Compound	Symmetry	Case	Theory	Remark	Result
amorphous In₂O₃	-	O atom (bonded to 4 In; 2.78 Å from the defect) at an O vacancy holding one H (charge +1; as H on metal; the missing O was bonded to 4 In; nearest metals In at 2.2 Å, In at 2.3 Å, In at 2.3 Å, In at 2.6 Å and In at 3.9 Å)	r2SCAN meta-GGA	such values missed their lab check; a learned potential made the glass; the sign means little, as η is near 1	quadrupole coupling C_Q of ¹⁷O 1.87 MHz; field-gradient asymmetry η 0.92
reaction Ru(Me-amd)2(CO)2* → Ru(CH3NC(CH3)NCH2)(Me-amd)(CO)2* + H* on Ru(0001) precovered with 5.0 H per nm²	-	1.59 nm² cell, Me-amd: N,N'-dimethylacetamidinate	harmonic transition-state theory on r2SCAN+rVV10//rev-vdW-DF2	the same calculation in rev-vdW-DF2 missed its lab check on clean surfaces' barriers; the search may have missed a lower arrangement of the layer; may be too fast, as any rise to the separated fragments isn't counted	log10 of the forward rate constant in s⁻¹ (200 °C) 9.3; log10 of the forward rate constant in s⁻¹ (300 °C) 10.0; log10 of the forward rate constant in s⁻¹ (400 °C) 10.5
SiH₂I₂* → SiHI₂* + H* over Si-terminated CoSi₂(111) in the presence of 0.7 iPr-DAD per nm²	-	1.49 nm² cell, iPr-dad: 1,4-diisopropyl-1,4-diazabutadiene	optB88-vdW//rev-vdW-DF2	not checked against measurements	reaction energy (each species adsorbed separately) -1.12 eV
bare amorphous Al₂O₃ substrate	-	C atom (bonded to 3 H and N; one of 2 alike) of intact adsorbed HNMe2, coverage 0.90 per nm²	r2SCAN ΔSCF on r2SCAN+rVV10 geometries	not checked against measurements; one small patch, and a learned potential made the glass	core-level C 1s binding-energy shift (relative to C bonded to 3 H and N in gaseous HNMe2) 0.89 eV; initial-state part of the C 1s shift (relative to C bonded to 3 H and N in gaseous HNMe2) 1.86 eV; final-state (screening) part of the C 1s shift (relative to C bonded to 3 H and N in gaseous HNMe2) -0.97 eV
fluorinated monoclinic ZrO2(-111), with 18.0 F per nm²	-	ligand transfer F* + NbCl5 → Cl* + NbFCl4, which hands Cl to a top Zr atom (originally bonded to 5 F and 3 O), 1.33 nm² cell	ωB97M-V//r2SCAN+rVV10	r2SCAN+rVV10 missed its lab check on barriers; a higher saddle may lie on the way; the starting site has a lower form; the surface is metastable, as it has a lower form	activation barrier (from the adsorbed state) 0.46 eV; transition-state energy (relative to the separated reactants) -0.42 eV; reverse barrier (from the adsorbed products) 0.04 eV
rupture of the silicon–carbon bond of the low-k organosilicate model compound Si(OH)₃-CH₃ by HF in an aqueous medium	-	4 further explicit waters, etchant at 1 mol/L, associative path	DLPNO-CCSD(T)/CBS//B3LYP-D4 plus ωB97M-V/SMD solvation	this method missed its lab check	Gibbs energy barrier at 25 °C (largest rise from the reactants or any minimum reached first) 176.9 kJ/mol; log10 of the Eyring rate per bond in s⁻¹ (25 °C, 1 mol/L of etchant) -18.2
cubic O₃Y₂	Ia3̄	Oᵢ-Hf_Y associate, charge 0, spin 1/2, on the Y site with 6 O at a mean 2.28 Å, about C1 symmetry, nucleus: Y with 7 O at 2.23 to 2.52 Å, 2.52 Å from the atom with the most spin	PBEsol on HSE06 geometries	this charge is never the stable one	net spin on the atom (in its Voronoi cell) 0.006 electrons
hexagonal B₂Ta	P6/mmm	vacancy-mediated Sn diffusion, on Ta's site, paired with a vacancy of Ta	r2SCAN meta-GGA	this method missed its lab check; the ideal crystal is unstable in this method	activation energy of diffusion at a fixed vacancy concentration 4.61 eV
transition state of the gas-phase abstraction Cu(P(CH3)3)(acac) + H → Cu(P(CH2)(CH3)2)(acac) + H2	-	doublet path; acac: acetylacetonate	ωB97X-D3(BJ)	-	magnitude of the imaginary frequency 1506 cm-1; total Hirshfeld charge on the first reactant's atoms 0.03 e; net spin population on the first reactant's atoms 0.60
amorphous Ga-Zn-O with Ga:Zn = 5:1	-	Ga atom (bonded to 5 O; 3.41 Å from the defect) at an O vacancy (charge 0; the missing O was bonded to 3 Ga; nearest metals Ga at 1.5 Å, Ga at 1.6 Å, Ga at 2.3 Å, Ga at 3.4 Å and Ga at 3.4 Å)	r2SCAN meta-GGA	not checked against measurements; a learned potential made the glass; with the core hole its sign may differ	initial-state Ga 1s binding-energy shift (relative to its element's mean in the defect-free film) 0.01 eV; initial-state Ga 1s binding-energy shift (relative to the same atom without the defect) -0.09 eV
homogeneous gas-phase protolytic reaction between SiH₂I₂ and (CH₃)₂NNH₂ producing SiHI₂NHN(CH₃)₂ and H₂	-	-	ωB97M-V//ωB97X-D3(BJ)	-	Eckart tunneling factor at the highest transition state (100 °C) 8.5; Eckart tunneling factor at the highest transition state (200 °C) 3.1; Eckart tunneling factor at the highest transition state (300 °C) 2; Eckart tunneling factor at the highest transition state (400 °C) 1.7
reaction Al(N(CH3)2)3* + Ni(tmeda)Cl2* → Al(N(CH3)2)3Cl* + Ni(tmeda)Cl* on Al-terminated Ni2Al3(10-11)	-	tmeda: tetramethylethylenediamine	r2SCAN+rVV10//rev-vdW-DF2	the same calculation in rev-vdW-DF2 missed its lab check; only an estimate, as no saddle converged	activation barrier from the separately adsorbed reactants 4.58 eV
interstitial hydrogen in amorphous indium tungsten oxide (In:W = 5:1)	-	charge -1, as a hydroxyl whose O is bonded to In at 2.25 Å, In at 2.25 Å, In at 2.27 Å, with the next O 2.06 Å from H	r2SCAN meta-GGA	a learned potential made the glass; this method's wavenumbers just missed their lab check	harmonic O-H stretch wavenumber 3538 cm-1; O-H bond length 0.979 Å; Bader charge of H 0.62 e
orthorhombic GaPtSc	Pnma	-	PBEsol + Boltzmann transport	the same calculation in r2SCAN missed its lab check	phonon-limited resistivity at 673 K (along a) 53.4 μΩ cm; phonon-limited resistivity at 673 K (along b) 63.2 μΩ cm; phonon-limited resistivity at 673 K (along c) 102 μΩ cm; phonon-limited resistivity at 673 K (averaged over directions) 67.6 μΩ cm
cubic CuI	F4̄3m	in tension along [111], other stresses relaxed	DFT (PBEsol)	-	true tensile stress (at 15% tensile strain) 8.40 GPa; true tensile stress (at 15.6% tensile strain) 8.49 GPa; true tensile stress (at 16.2% tensile strain) 8.38 GPa; true tensile stress (at 16.6% tensile strain) 2.84 GPa; true tensile stress (at 16.9% tensile strain) 2.61 GPa; true tensile stress (at 17.5% tensile strain) 2.23 GPa
amorphous In-Zn oxide (In:Zn = 5:1)	-	Zn atom (bonded to 4 O at 1.91 to 2.15 Å), defect-free, quenched sample 6	LAK on r2SCAN geometries	such values missed their lab check; a learned potential made the glass	quadrupole coupling C_Q of ⁶⁷Zn 21.8 MHz
conversion of surface-bound O₂ to 2 O adatoms on the Rh(211) facet with an EtCp surface density of 1.7 per nm²	-	1.78 nm² cell	optB88-vdW//rev-vdW-DF2	the same calculation in rev-vdW-DF2 missed its lab check on clean surfaces' barriers; the clean surface's value is doubtful; the clean surface's cell may differ in width	energy of the transition state less that on the clean surface, both relative to the gas -0.22 eV
otherwise H-terminated Si(001)-(2×1)	-	reaction SiH3* → SiH* + H2(g) (elimination from an adsorbed fragment; the group's H leaves with one of its own H atoms) at the two atoms of one dimer (Si-SiH3 and Si-H), 2.36 nm² cell	rev-vdW-DF2//r2SCAN+rVV10	not checked against measurements	activation barrier (largest rise from a minimum to a saddle) 2.02 eV; reverse barrier (largest rise from a minimum to a saddle) 0.18 eV
near-interfacial V_In defect containing 3 added H atoms, a-HfO₂ on a-In₂O₃	-	3.0 Å into the amorphous In2O3 from interface 1	HSE06 hybrid DFT	one site in one model	net spin moment (charge state +4) 0.00 μB
breaking of the Zr-O bond by HCl(aq) in zirconium silicate modeled as the cluster Zr(OSiH₃)₂(OH)-OSiH₃	-	3 further explicit waters, etchant at 1 mol/L, its parts already together, a path on which the metal first binds the new group	r2SCAN-D4/SMD//B3LYP-D4	this method missed its lab check; includes the metal's uptake of water; the metal may hold too few waters; forms with a further bridge, which can be much lower, were left out	Gibbs energy of the product complex relative to the separated reactants (25 °C) -34.5 kJ/mol
non-crystalline In–Ga–Zn oxide with [In]:[Ga]:[Zn] = 5:1:3	-	O atom (bonded to 3 In and 1 Zn; 2.84 Å from the defect) at an O vacancy holding one H (charge -1; as H on metal; the missing O was bonded to 4 In; nearest metals In at 1.7 Å, In at 1.8 Å, In at 2.2 Å, In at 2.4 Å and Zn at 3.2 Å)	r2SCAN meta-GGA	such values missed their lab check; a learned potential made the glass; it may ionize in a larger cell; metals trap two of the electrons, and in HSE06 such forms are almost never as stable as charge +1	quadrupole coupling C_Q of ¹⁷O 2.65 MHz; field-gradient asymmetry η 0.33
the aqueous cleavage of the Si-O bond of Si(CH=CH2)(CH3)2-OSiH3 (a cluster model of a silylated oxide or low-k film) by water (helped by H3PO4)	-	3 further explicit waters, etchant at 1 mol/L, an alternative to the lowest path found, direct path with no adduct	LC-ωPBE-D3(BJ)/SMD//B3LYP-D4	this method missed its lab check	Gibbs energy barrier at 25 °C (largest rise from the reactants or any minimum reached first) 102.5 kJ/mol
pristine hexagonal La₂O₃(0001)	-	reaction La* + 3 HCl(g) + PMe3(g) → La vacancy holding 3 H + LaCl3(PMe3)(g) at a top La atom (originally bonded to 6 O), 1.20 nm² cell	rev-vdW-DF2//r2SCAN+rVV10	not checked against measurements	overall reaction energy per atom removed -2.06 eV
4H-SiC	P63mc	O on C's site next to S on C's site, 4H polytype, charge +1, spin 1/2, on the hexagonal site of C and the hexagonal site of C, about C1 symmetry, nucleus: O with 3 Si at 1.77 to 1.87 Å, part of the defect, 1.81 Å from the atom with the most spin	HSE06 hybrid DFT	probably depends on the cell's size; sensitive to the k-mesh	isotropic ¹⁷O hyperfine coupling a -95.7 MHz; axial ¹⁷O hyperfine coupling b (A∥ = a + 2b) -1.53 MHz; quadrupole coupling eQVzz/h of ¹⁷O 6.65 MHz; field-gradient asymmetry η 0.31; net spin on the atom (in its Voronoi cell) 0.026 electrons; net s spin on the atom (in its PAW sphere) 0.010 electrons
bare Ni(111)	-	ordered monolayer of the alkyne C12H5F17 (R-C≡CH → RCC* + ½ H2, R = 1H,1H,2H,2H-perfluorodecyl), 2.4 molecules per nm², 1 per cell	rev-vdW-DF2	this kind of calculation missed its lab check	monolayer thickness (from the uncoated surface's top atom to the molecules', not counting H) 10.7 Å
rutile GeO₂:Mo (P42/mnm) with Mo_Ge on 4.17% of Ge sites, 1.5×10²¹ cm⁻³	-	periodic array of neutral dopants, at the undoped r2SCAN lattice, no spin-orbit coupling	r2SCAN meta-GGA	not checked against measurements; one dopant per cell can't show mixed charge states	number of free carriers per dopant in the host's bands 0.00
β-Si3N4(0001) with 6.0 NH2 and 6.0 NH per nm²	-	band of the scissor of NH2 bonded to Si (5 modes per cell) at the reacting site before the step Ru(dmbd)(CO)3 → Ru(dmbd)(CO)2* + CO (dmbd = 2,3-dimethylbutadiene), 1.5 nm² cell	DFT (PBEsol)	not checked against measurements	infrared intensity (per cell, field normal to the surface) 150 km/mol
amorphous SiO₂ (4.1 F nm⁻²)	-	ligand transfer F* + AlCl3 → Cl* + AlFCl2, which hands Cl to a top Si atom (originally bonded to 3 O and 1 F), 1.45 nm² cell	transition-state theory on ωB97M-V//r2SCAN+rVV10 with a CCSD(T) cluster correction	r2SCAN+rVV10 missed its lab check on barriers; a higher saddle may lie on the way; one patch of a glass that a learned potential made; the products lie above the transition state; the surface is metastable, as it has a lower form	log10 of the rate of crossing the barrier in s⁻¹ (from the gas at 1 Torr, per free site, 150 °C) -3.9; log10 of the rate of crossing the barrier in s⁻¹ (from the gas at 1 Torr, per free site, 250 °C) -3.0; log10 of the rate of crossing the barrier in s⁻¹ (from the gas at 1 Torr, per free site, 350 °C) -2.4; log10 of the rate constant of crossing the barrier in s⁻¹ (from the adsorbed state, 150 °C) -1.7; log10 of the rate constant of crossing the barrier in s⁻¹ (from the adsorbed state, 250 °C) 0.9; log10 of the rate constant of crossing the barrier in s⁻¹ (from the adsorbed state, 350 °C) 2.7
wurtzite-phase Al₀.₆₇Sc₀.₃₃N(0001) layer between two niobium (111) contacts held at the same potential	-	8 cation planes thick, ordered alloy with zigzag chains of the rarer cation, bcc Nb strained to fit the film, abrupt single-domain model	RPBE on r2SCAN+rVV10 geometries	not checked against measurements; the electrode is strained by up to 5.3%	out-of-plane electric field in the film (negative if it opposes the polarization) -1.3 MV/cm
gas-phase ligand exchange between IrCl₃ and AlI₃ to form IrCl₂I and AlClI₂	-	-	PW6B95-D3(BJ)//ωB97X-D3(BJ)	not checked against measurements; strong spin-orbit coupling is left out	reaction enthalpy at 298 K -65.8 kJ/mol
amorphous Ga-Zn-O with Ga:Zn = 2:1	-	Zn atom (bonded to 4 O at 1.98 to 2.23 Å), defect-free, quenched sample 7	LAK on r2SCAN geometries	such values missed their lab check; a learned potential made the glass	quadrupole coupling C_Q of ⁶⁷Zn 22.9 MHz
γ-InSe (R3m) with Ge on 2% of the In sites (3.4×10²⁰ cm⁻³)	-	bulk layered crystal, periodic array of neutral dopants, site beside 3 Se and 1 In (in its layer's upper half, along z), at the undoped r2SCAN+rVV10 lattice, site symmetry 3m, no spin-orbit coupling	LAK on r2SCAN+rVV10 geometries	not checked against measurements; another form is close in energy, and other methods may prefer it	band velocity relative to the undoped band's (corrected for the array's band folding, conduction band, at the level that one electron per dopant would reach) 0.95; spectral weight kept by the unfolded band (conduction band, at the level that one electron per dopant would reach) 95 %; share of the band on Ge (conduction band, at the level that one electron per dopant would reach) 1.4 %; share of the band on the replaced atom before doping (conduction band, at the level that one electron per dopant would reach) 0.9 %